DFT results

Q: What does HSE06+D3(BJ) give for Au₃Ga₃S₃Te₂Se (space group P31m)?
A: The calculated E_gap is 0.0 eV.

Task: estimate the DFT (PBEsol) result for CaAl₂O₄ (space group Cmcm).
Answer: εs 21

Task: estimate the r2SCAN meta-GGA result for BaZrWO₆ (space group P312).
Answer: heat of formation -3.1 eV atom⁻¹

Q: What does r2SCAN+rVV10 give for Pt₅Cd (space group Cmmm)?
A: The density of states N(E) averaged over approximately EF ± 0.2 eV is 0.879 states/eV per atom.

Task: estimate the HSEsol+SOC result for ordered In₀.₇₅Ga₀.₂₅Sb₀.₂₅As₀.₇₅ (space group R3m).
Answer: calculated E_gap 0.0 eV

Task: estimate the HSE06 hybrid DFT result for Pb₃CdTe₄ (space group Pmmm) (ε_biax = +1% in the (001) plane).
Answer: mean atomic volume 33 Å³/atom

Task: estimate the r2SCAN+D3(BJ) result for CuCN (space group R3m) (remark: doubtful: it relaxed to a cell whose proportions differ from the given one's by over 8%).
Answer: mean atomic volume 15 Å³/atom

Task: estimate the DFT-LDA result for HfRuN₂ (space group Pmma) (remark: doubtful: it includes the strain energy of another functional's geometry).
Answer: heat of formation -0.9 eV atom⁻¹

Q: What does DFT-LDA give for ordered Si₁.₅Ge₁.₅N₄ (space group Cc) (remark: doubtful: it includes the strain energy of another functional's geometry)?
A: The ΔE_mix vs. P31c Si₃N₄ and P31c Ge₃N₄ is -3.059 meV atom⁻¹.

Q: What does DFT-LDA give for Na₃IF₂ (space group P3̄m1)?
A: The frequency of the lowest Γ-point optical mode (negative values denote imaginary frequencies) is 76.53 cm-1.

Q: What does r2SCAN meta-GGA give for Mg₂SnO₄ (space group Cmc2₁)?
A: The volumetric mass density is 5.150 g/cm³, the average nearest-neighbor distance is 2.053 Å, the lattice parameter along the a axis is 3.001 Å, the lattice parameter b is 9.909 Å, the c is 10.03 Å and the average Sn-site bond length (6 nearest neighbors) is 2.077 Å.
When Mg2SnO4 (Fd-3m) is measured, the density is 4.74 g/cm³.

Q: What does r2SCAN meta-GGA give for Fe₄CoNi (space group P2/m)?
A: The net magnetic moment μ is 2.4 μ_B/atom.